First-principles data

With BEEF-vdW on rescaled rev-vdW-DF2 geometries, we obtain for interstitial O in the subsurface of Sc-terminated ScSi(010) (axes c < a < b, the most weakly bound atom of an adsorbed layer of 10.3 O atoms/nm² (6 per cell), with the others left on the surface, most stable site 2.15 to 4.3 Å deep) (remark: the same calculation in rev-vdW-DF2 missed its lab check on pure metals; a whole plane shifted sideways, so it may depend on the slab's size; reference state: metastable, as a structure with a displaced host atom lies lower) an energy relative to O on the surface of 0.79 eV.

With BEEF-vdW on rescaled rev-vdW-DF2 geometries, we obtain for subsurface oxygen occupying an interstitial position in Ru(10-11) (the most weakly bound atom of an adsorbed layer of 4.5 O atoms/nm² (3 per cell), with the others left on the surface, most stable site 2.15 to 4.3 Å deep) (remark: the same calculation in rev-vdW-DF2 missed its lab check on pure metals) an energy relative to O on the surface of 3.82 eV.